{"formula": "Ni8AgAu3", "sg": "P-6m2", "xc": "GGA-PBEsol", "density of electronic states g(E) within roughly 0.4 eV on either side of the Fermi level [states/eV per atom]": 1.713, "spin polarisation in the vicinity of the Fermi level [%]": -45.55, "largest on-site spin moment [Bohr magnetons]": 0.444}
{"formula": "Ag2CuNTe4", "sg": "I-4", "xc": "DFT-LDA", "density of electronic states g(E) within roughly 0.4 eV on either side of the Fermi level [states/eV per atom]": 0.477}
{"formula": "Ba7 N2 Sb3", "sg": "I4/mmm, #139", "case": "at p = 4.5 GPa", "xc": "GGA-PBEsol", "density of electronic states g(E) within roughly 0.4 eV on either side of the Fermi level [states/eV per atom]": 0.439}
{"formula": "Nb3 Pt8 V1", "sg": "Immm, #71", "xc": "GGA-PBEsol", "density of electronic states g(E) within roughly 0.4 eV on either side of the Fermi level [states/eV per atom]": 0.568, "VRH shear modulus G [GPa]": 54.35, "Hill-averaged Young's modulus [GPa]": 152.5, "VRH Poisson's ratio": 0.403, "vL (polycrystal) [km/s]": 4.468, "S-wave velocity of the polycrystalline material [km/s]": 1.801}
{"formula": "Mn3 Ti1 V6 Zr2", "sg": "Immm, #71", "case": "uniaxial strain ε = +0.5% along [001]", "xc": "r²SCAN", "density of electronic states g(E) within roughly 0.4 eV on either side of the Fermi level [states/eV per atom]": 0.999, "E(ε) − E(0) [meV/atom]": 0.268, "uniaxial stress (tension positive) [GPa]": 1.068}
{"formula": "WPS5", "sg": "C2/c", "xc": "GGA-PBEsol", "density of electronic states g(E) within roughly 0.4 eV on either side of the Fermi level [states/eV per atom]": 0.357}
{"formula": "In3 La1 Mg1 Pt1", "sg": "Pmma, #51", "case": "ε_biax = -4.5% in the (001) plane", "xc": "GGA-PBEsol", "density of electronic states g(E) within roughly 0.4 eV on either side of the Fermi level [states/eV per atom]": 0.356, "E(ε) − E(0) [meV/atom]": 50.90, "average in-plane stress (tensile positive) [GPa]": -8.053}
{"formula": "F1 Na2 S2 V1", "sg": "C2/m, #12", "xc": "DFT-LDA", "density of electronic states g(E) within roughly 0.4 eV on either side of the Fermi level [states/eV per atom]": 0.465, "largest on-site spin moment [Bohr magnetons]": 1.038}
{"formula": "Fe13 Ni1", "sg": "Amm2, #38", "xc": "r²SCAN", "remark": "doubtful: it relaxed to a cell whose proportions differ from the given one's by over 8%", "density of electronic states g(E) within roughly 0.4 eV on either side of the Fermi level [states/eV per atom]": 0.747, "spin polarisation in the vicinity of the Fermi level [%]": -65.05, "largest on-site spin moment [Bohr magnetons]": 2.925}
{"formula": "UAu2Sn", "sg": "R-3m", "xc": "v2-sregTM", "density of electronic states g(E) within roughly 0.4 eV on either side of the Fermi level [states/eV per atom]": 1.102, "largest on-site spin moment [Bohr magnetons]": 2.420}
{"formula": "Cd1 Ni1 Pd1 Sc1", "sg": "P-43m, #215", "xc": "OFR2", "density of electronic states g(E) within roughly 0.4 eV on either side of the Fermi level [states/eV per atom]": 0.567}
{"formula": "Mo3 S7 Te1 V1", "sg": "P3m1, #156", "xc": "rev-vdW-DF2", "density of electronic states g(E) within roughly 0.4 eV on either side of the Fermi level [states/eV per atom]": 0.286, "spin polarisation in the vicinity of the Fermi level [%]": -10.82, "largest on-site spin moment [Bohr magnetons]": 0.572}